At the r2SCAN+rVV10 level, neutral Mn_i in MnGaGe (space group I4/mmm) (30-atom cell) shows a density of states within about 0.4 eV of the Fermi energy of 0.440 states/eV per atom, an electron spin polarization in an energy window around EF of -7.09 %, a total spin moment per cell of 32.72 μ_B and a maximum atom-resolved spin moment of 3.215 μ_B.
At the rSCAN level, D022 NbAl3 (space group I4/mmm) shows a density of states within about 0.4 eV of the Fermi energy of 0.158 states/eV per atom.
At the DFT (LDA) level, Tl2ZnF4(001) surface (space group I4/mmm) (13.8 Å film) shows an E_surf of 0.18 J m⁻².
At the HSE06+D3(BJ) level, Br substituting for Se (next to 3 Hf) in Hf2ZrS4Se2 (space group P3m1) (1 in 8) (remark: doubtful) shows a theoretical widest band gap in the vicinity of the Fermi level of 0.865 eV, a total spin moment per cell of 0.500 μ_B and a maximum atom-resolved spin moment of 0.055 μ_B.
At the DFT (r2SCAN) level, a (101) film of CaGe3 (about 13 Å thick, with Ga for the outermost Ge) shows an electron work function of 4.13 eV.
At the LAK level, Au_Cr in C40 CrSi2 (1 in 9) (remark: doubtful) shows a total spin moment per cell of 1 μ_B and a maximum atom-resolved spin moment of 0.947 μ_B.
At the hybrid DFT (HSE06) level, the (10-10) surface of PtCu2 (space group P-3m1) (9.2 Å film) shows a density of states within about 0.2 eV of the Fermi energy of 0.316 states/eV per atom.
At the DFT (PBEsol) level, Ge substituting for Ga in GaNbO4 (space group I-4) (1 in 4) shows a lattice constant a of 5.984 Å, a lattice constant c of 8.480 Å, a ⟨d⟩ from the doped site to its 4 NNs of 1.877 Å and a ΔV_atom/V_atom of 1.379 %.